DFT results

Compound	Symmetry	Case	Method	Computed band gap [eV]
SrCaF4	P4/nmm	4 + 4 superlattice	PBEsol	6.9